First-principles data

Calculations on an In atom (bonded to 4 O at 2.03 to 2.12 Å) in amorphous InGaZnO4 cooled from the melt at 270 K/ps (defect-free, quenched sample 7) with DFT-r2SCAN (remark: such values missed their lab check, which had only other elements; a learned potential made the glass) yield a quadrupole coupling C_Q of ¹¹⁵In of 189 MHz and a field-gradient asymmetry η of 0.26.
With HSE06-D3(BJ)//r2SCAN+rVV10, we obtain for the reaction O-[C5H13O2Si]* + Hf(MeCp)2Me(OMe) → O-Hf(MeCp)2(OMe)* + [C5H13O2Si]Me (Hf(MeCp)2Me(OMe) = methoxo(methyl)bis(methylcyclopentadienyl)hafnium) at a full inhibitor layer of trimethoxy(propyl)silane (bound by Si(nPr)(OMe)3 + H* → SiC5H13O2* + CH4O; 2.8 per nm²), less one molecule per cell, on amorphous SiO2 with 4.1 OH per nm² (1.45 nm² cell) (remark: not checked against measurements; one patch of a glass that a learned potential made; the separated products may be too high; the slab has a lower form) a reaction energy (from the separated reactants to the separated products) of -0.51 eV.